First-principles data

Compound & Space group & Method & Result \\
\hline
Pd2RbF5 & Imma, #74 & r²SCAN shifted to the HSE06 gap & long-wavelength refractive index 1.75; ε_inf 3.06; refractive index at 589 nm 1.82; optical birefringence (λ → ∞) 0.078; Δn at 589 nm 0.090; direct absorption onset at α = 1 μm⁻¹ 2.74 eV \\
MgBiCsI6 & P312, #149 & r²SCAN+rVV10 & occupied I 5p band center relative to the valence band maximum -1.11 eV \\
Ni2MnSc3 & P4/mmm, #123 & r2SCAN & Sc–Ni nearest-neighbor distance 2.73 angstrom; Sc–Mn nearest-neighbor distance 2.93 angstrom \\
ZnCu3Zr8 & P4/mmm, #123 & r2SCAN & Zr–Cu nearest-neighbor distance 2.85 angstrom; Zr–Zn nearest-neighbor distance 2.91 angstrom \\
VBaRbSe4 & P2_1/m, #11 & r²SCAN+rVV10 & average Bader charge of Rb 0.83 e; average Bader charge of Ba 1.45 e; average Bader charge of V 1.42 e; average Bader charge of Se -0.93 e \\
WZnMg2O6 & R3, #146 & r2SCAN & E_hull 36 meV per atom; cohesive energy Ec 5.47 eV/atom; theoretical density 6.15 g/cm^3; DFT+SOC formation energy -2.473 eV/atom \\
WNiZn2O6 & P2_1/c, #14 & r²SCAN+U shifted to the HSE06 gap & long-wavelength refractive index 2.30; ε_inf 5.30; refractive index at 589 nm 2.40; optical birefringence (λ → ∞) 0.125; Δn at 589 nm 0.150; Abbe number Vd 17 \\
MgTa2Pd9 & I4/mmm & r2SCAN & average volume per atom 15.3 Å³/atom \\